Simulation summary

- tetragonal Al2 N4 Si1 Zn1 [I$\bar{4}$2m, tetragonal]: PBEsol+D3(BJ) calculated smallest direct gap 3.370 eV
- orthorhombic TaMoAuPt intermetallic [Pmmm, orthorhombic]: r²SCAN (remark: without LO-TO splitting) highest zone-center phonon 200 cm⁻¹
- tetragonal Ba$_4$MgCd intermetallic [P4/mmm, tetragonal]: PBEsol bulk modulus 14 GPa
- tetragonal W$_2$RuNi intermetallic [P4/mmm, tetragonal]: BEEF-vdW calculated band gap 0.00 eV
- cubic RuPt$_7$ intermetallic [Fm$\bar{3}$m, cubic]: r²SCAN phonon-limited resistivity at 300 K 22.5 μΩ cm
- rhombohedral NiCuAl$_2$ intermetallic [R3m, rhombohedral]: PBEsol resistivity times mean free path, ρλ (in the basal plane) 10.66 10⁻¹⁶ Ω m², resistivity times mean free path, ρλ (along c) 10.64 10⁻¹⁶ Ω m², Poisson's ratio (Hill average) 0.301, longitudinal speed of sound in a polycrystal 6.203 km/s, transverse speed of sound in a polycrystal 3.306 km/s, elastic Debye temperature 471.4 K
- SnTaS3Se [P3m1]: LDA density of states within about 0.2 eV of the Fermi level 0.341 states/eV per atom
- trigonal lithium lead selenide (Li$_2$PbSe$_2$) [P$\bar{3}$m1, trigonal]: r2SCANh calculated band gap 2.40 eV
- rhombohedral Al1 Ga4 N2 P3 [R3m, rhombohedral]: AM05 density of states within about 0.2 eV of the Fermi level 0.060 states/eV per atom
- monoclinic Al1 As3 Ga3 N1 [Pm, monoclinic]: HISS calculated band gap 0.21 eV
- monoclinic strontium gallium tantalum sulfide (SrGaTaS$_5$) [C2/c, monoclinic]: r2SCAN+D3(BJ) formation energy -1.39 eV per atom
- monoclinic Ga2 In2 S3 Se1 [Cm, monoclinic]: rVV10 electron effective mass 0.11 electron masses
- tetragonal calcium indium nitride (CaInN) [P4/nmm, tetragonal]: LDA density of states within about 0.2 eV of the Fermi level 0.122 states/eV per atom
- FeRuRhGe [F-43m]: PBEsol (remark: without LO-TO splitting) highest zone-center phonon 226 cm⁻¹
- tetragonal calcium silver oxide (CaAgO$_2$) [P4/mmm, tetragonal]: PBEsol volume 13.2 Å³ per atom
- tetragonal Ba2 Br1 In1 O3 [P4/nmm, tetragonal]: r2SCAN+D3(BJ) (remark: without LO-TO splitting) highest zone-center phonon 583 cm⁻¹
- orthorhombic tantalum phosphide (TaP) [Pnma, orthorhombic]: GAM (remark: doubtful: it relaxed to a cell whose proportions differ from the given one's by over 8%) lowest optical phonon at the zone centre (negative if imaginary) 134.1 cm⁻¹
- ScInGaN3 [P3m1]: HSE06 calculated smallest direct gap 2.881 eV
- cubic lead titanium fluoride (PbTiF$_6$) [Fm$\bar{3}$m, cubic], +3% uniaxial strain along [001]: MACE-MPA-0+D3(BJ) (machine-learned potential) energy relative to the unstrained cell 5.984 meV/atom, uniaxial stress, positive in tension 2.798 GPa
- tetragonal LaCoAl$_5$ intermetallic [P4/mmm, tetragonal], at 3 GPa: r²SCAN (remark: without LO-TO splitting) highest zone-center phonon 395 cm⁻¹
- CsMgBiBr6 [P312]: PBEsol bulk modulus 13 GPa
- rhombohedral iron zinc tin oxide (FeZnSn$_2$O$_6$) [R3, rhombohedral]: PBEsol+SOC magnetic moment 0.41 μB per atom
- tetragonal SrCa$_2$Cu intermetallic [P4mm, tetragonal], on the lattice of SrCa2Au: r²SCAN density of states within about 0.2 eV of the Fermi level 0.918 states/eV per atom, mean Fermi velocity 3.556 10⁵ m/s, Drude plasma energy (mean over directions) 3.579 eV, Drude plasma energy (in the basal plane) 3.436 eV, Drude plasma energy (along c) 3.849 eV, resistivity times mean free path, ρλ (mean over directions) 19.83 10⁻¹⁶ Ω m²
- rhombohedral C1 Mo1 N1 Nb1 [R3m, rhombohedral]: r²SCAN (remark: without LO-TO splitting) highest zone-center phonon 696 cm⁻¹